Simulation summary

crystal; case; method; remark; result
Zn2SnO4 (P4122) with Hf on 12.5% of the Zn sites (3.1×10²¹ cm⁻³); periodic array of neutral dopants, site beside 6 O, at the undoped r2SCAN lattice, site symmetry 1; r²SCAN; "not checked against measurements; another form is close in energy, and other methods may prefer it"; "lattice strain along c if the cell were freed 1.488 %; lattice strain perpendicular to c if the cell were freed 1.337 %; linear lattice strain per dopant density 4.50 Å³; calculated change in the band gap from the dopants' lattice strain alone -0.176 eV"
4H-SiC (P63mc) with a substitutional O concentration of 3.0×10²¹/cm³ (6.25% of Si lattice sites); periodic array of neutral dopants, site beside 4 C (quasi-cubic), at the undoped r2SCAN lattice, site symmetry m; r²SCAN; "not checked against measurements; the structure may be peculiar to so small a cell; another form is close in energy, and other methods may prefer it"; "lattice strain along c if the cell were freed -0.135 %; lattice strain perpendicular to c if the cell were freed 0.137 %; linear lattice strain per dopant density 0.15 Å³; calculated change in the band gap from the dopants' lattice strain alone 0.014 eV"
InN:C (P63mc, [C] = 2.0×10²¹ cm⁻³, 6.25% of In sites); periodic array of neutral dopants, at the undoped r2SCAN lattice, site symmetry m; r²SCAN; "not checked against measurements; the host is distorted throughout the cell"; "lattice strain along c if the cell were freed -1.815 %; lattice strain perpendicular to c if the cell were freed -0.430 %; linear lattice strain per dopant density -4.45 Å³"